Simulation summary

crystal  space group  case  functional  remark  result
gas-phase dissociative ionization e⁻ + AsH2(OEt) → AsH2 + OEt⁺ (rearranged) + 2 e⁻  -  -  ωB97M-V//ωB97X-D3(BJ)  not checked against measurements  thermodynamic threshold (T = 0 K) 9.04 eV
YNiGa  Pnma  r2SCAN structure, axes b < a < c  LAK  -  ρ₀λ product along a (constant mean free path approximation) 14.7 ×10⁻¹⁶ Ω m²; ρ₀λ product along b (constant mean free path approximation) 12.8 ×10⁻¹⁶ Ω m²; ρλ along the c axis at constant λ 24.1 ×10⁻¹⁶ Ω m²; ρλ product (constant mean free path, from the direction-averaged conductivity) 16.0 ×10⁻¹⁶ Ω m²
wurtzite GaN with La on 8.33% of the cation sites  -  (0001) film at -1% biaxial strain, one quasi-random Ga44La4N48 cell  DFT-r2SCAN  not checked against measurements  a-axis length 3.224 Å; unit-cell edge c 5.292 Å
H-terminated Si(001)-(2×1) apart from the reaction site, with one subsurface Ga atom directly below the reaction site  -  reaction SiHCl3(g) → SiHCl2* + Cl* (dissociative adsorption) at the two atoms of one dimer (bare Si and bare Si), 2.36 nm² cell  transition-state theory on rev-vdW-DF2//r²SCAN+rVV10  r2SCAN+rVV10 missed its lab check on barriers  base-10 logarithm of the per-site rate (s⁻¹, per free site) of barrier crossing from the gas at 1 Torr and 400 °C 0.5; base-10 logarithm of the per-site rate (s⁻¹, per free site) of barrier crossing from the gas at 1 Torr and 600 °C 0.7; base-10 logarithm of the per-site rate (s⁻¹, per free site) of barrier crossing from the gas at 1 Torr and 800 °C 1.0; base-10 logarithm of the per-site rate (s⁻¹, per free site) of barrier crossing from the gas at 1 Torr and 1000 °C 1.2; log10 k_ads→TS (k in s⁻¹) at 400 °C 9.0; log10 k_ads→TS (k in s⁻¹) at 600 °C 9.7
Sc(Me-amd)3 adsorbed on Al/Sc-terminated Al3Sc(111)  -  Me-amd: N,N'-dimethylacetamidinate  detailed balance with unit sticking on rev-vdW-DF2  this method missed its lab check on binding energies  log10(k_des/s⁻¹) at 200 °C -3.9; log10(k_des/s⁻¹) at 300 °C 0.8; log10(k_des/s⁻¹) at 400 °C 4.1
hexagonal GaN (P63mc) in which Sn substitutes for 2.08% of the Ga (dopant concentration 9.2×10²⁰ cm⁻³)  -  periodic array of neutral dopants, at the undoped r2SCAN lattice, no spin-orbit coupling  LAK on r²SCAN geometries  not checked against measurements  number of free electrons per dopant atom 1
amorphous InGaZnO_x (In/Ga/Zn molar ratio 1/1/2)  -  O atom (neighbours Ga at 1.84 Å (which has 4 O), Zn at 1.94 Å (4 O), Zn at 1.94 Å (4 O); 2.58 Å from the defect) at an O vacancy holding one H (charge -1; as H on metal; the missing O was bonded to 1 In and 2 Zn; nearest metals Zn at 1.9 Å, Zn at 2.3 Å, Zn at 2.9 Å, In at 2.9 Å and Zn at 3.3 Å)  DFT-r2SCAN  such values missed their lab check; a learned potential made the glass; it may ionize in a larger cell; metals trap two of the electrons, and in HSE06 such forms are almost never as stable as charge +1; includes a lasting rearrangement of the glass  ¹⁷O quadrupolar coupling constant C_Q 4.26 MHz; electric field gradient asymmetry parameter 0.52
isolated neutral Cu–Rb atom pair  -  lowest electronic state found, relative to the separate atoms  scalar-relativistic PBE0  not checked against measurements  energy relative to the separated atoms at R = 2 Å 0.804 eV; energy relative to the separated atoms at R = 2.2 Å -0.294 eV; energy relative to the separated atoms at R = 2.4 Å -0.907 eV